Simulation summary

Calculations on IrZnIn2 (P63/mmc) with OFR2 yield a density of states within about 0.2 eV of the Fermi energy of 0.227 states/eV per atom.
With r2SCAN, we obtain for PdIn (Pm-3m, No. 221) a density of states within about 0.2 eV of the Fermi energy of 0.310 states/eV per atom, an average v_F of 11.15 10⁵ m/s, an unscreened plasma energy averaged over polarisation directions of 8.034 eV, an orientationally averaged ρλ figure of merit of 8.976 10⁻¹⁶ Ω m² and an energy per atom referenced to the P213 structure of 6.58 meV/atom.
With r2SCAN, we obtain for Nb3C (Cmcm, No. 63) a density of states within about 0.2 eV of the Fermi energy of 0.442 states/eV per atom.
Calculations on SrMgScPt2 (I-4m2, No. 119) with BLYP yield a density of states within about 0.2 eV of the Fermi energy of 0.470 states/eV per atom.
With LDA, we obtain for BaPtAuGe2 (I-4m2, No. 119) a density of states within about 0.2 eV of the Fermi energy of 0.588 states/eV per atom.
With PBEsol, we obtain for CuTiSn (P63mc, No. 186) a density of states within about 0.2 eV of the Fermi energy of 0.534 states/eV per atom.
With BEEF-vdW, we obtain for YRhZn (Cmcm, No. 63) a density of states within about 0.2 eV of the Fermi energy of 0.535 states/eV per atom.
Calculations on PdAu5 (Cmmm, No. 65) with LDA yield a density of states within about 0.2 eV of the Fermi energy of 0.325 states/eV per atom.
With PBEsol, we obtain for TaCrSiC3 (P3m1, No. 156) a density of states within about 0.2 eV of the Fermi energy of 0.310 states/eV per atom, a spin polarization P close to the Fermi level of 39.73 %, an arithmetic mean of the Voigt and Reuss shear moduli of 74.98 GPa, an E_Hill of 201.0 GPa, a second-order elastic constant C11 of 386.1 GPa and a second-order elastic constant C12 of 148.7 GPa.
With r2SCAN+D3(BJ)-ATM, we obtain for CaAg3Si2 (Cmmm, No. 65) a density of states within about 0.2 eV of the Fermi energy of 0.289 states/eV per atom.
Calculations on Hf2Ru3Ni (R-3m, No. 166) with PBEsol yield a density of states within about 0.2 eV of the Fermi energy of 1.119 states/eV per atom, an arithmetic mean of the Voigt and Reuss shear moduli of 73.42 GPa, an E_Hill of 199.5 GPa, a second-order elastic constant C11 of 333.8 GPa, a second-order elastic constant C12 of 221.6 GPa and a second-order elastic constant C13 of 161.5 GPa.
With PBEsol, we obtain for Ir2RhAl3 (Cmmm, No. 65) a density of states within about 0.2 eV of the Fermi energy of 0.330 states/eV per atom, an arithmetic mean of the Voigt and Reuss shear moduli of 113.5 GPa, an E_Hill of 293.4 GPa, an isotropic Poisson ratio (VRH) of 0.292, a longitudinal acoustic velocity (polycrystalline average) of 5.714 km s⁻¹ and a transverse wave speed c_T in a polycrystalline solid of 3.097 km s⁻¹.
With r2SCAN, we obtain for PdSnIn2 (Cmmm, No. 65) a density of states within about 0.2 eV of the Fermi energy of 0.486 states/eV per atom and an average v_F of 7.991 10⁵ m/s.
With HSE06, we obtain for ScNi4Ga (F-43m, No. 216) a density of states within about 0.2 eV of the Fermi energy of 0.509 states/eV per atom.
Calculations on ScAu2Cd (Fm-3m, No. 225) with r2SCAN+SOC yield a density of states within about 0.2 eV of the Fermi energy of 0.466 states/eV per atom.
Calculations on SrMgZnGa2 (I-4m2, No. 119) (P = 4 GPa) with PBEsol yield a density of states within about 0.2 eV of the Fermi energy of 0.401 states/eV per atom.
With BLYP, we obtain for TiIrCuAl (F-43m) a density of states within about 0.2 eV of the Fermi energy of 0.855 states/eV per atom and an average v_F of 2.715 10⁵ m/s.
With MVS, we obtain for chromium tetraboride (CrB4) (Immm, No. 71) (uniaxial strain ε = +0.8% along [100]) a density of states within about 0.2 eV of the Fermi energy of 0.112 states/eV per atom.
With MS2, we obtain for NiRh2 (Immm) a density of states within about 0.2 eV of the Fermi energy of 1.519 states/eV per atom and an average v_F of 2.880 10⁵ m/s.
Calculations on LaGe2Al2 (I4/mmm, No. 139) with LDA yield a density of states within about 0.2 eV of the Fermi energy of 0.432 states/eV per atom.
Calculations on CdSc3Ag2 (P4/mmm, No. 123) with PBEsol yield a density of states within about 0.2 eV of the Fermi energy of 0.887 states/eV per atom.
With rev-vdW-DF2, we obtain for PdNiGe (P4/nmm, No. 129) a density of states within about 0.2 eV of the Fermi energy of 0.182 states/eV per atom.
With SCAN, we obtain for AlB2-type ScZn2 a density of states within about 0.2 eV of the Fermi energy of 0.576 states/eV per atom and an average v_F of 5.476 10⁵ m/s.
Calculations on dinickel boride (Ni2B) (I4/mcm, No. 140) (P = 6 GPa) with MS-PBEl yield a density of states within about 0.2 eV of the Fermi energy of 0.579 states/eV per atom.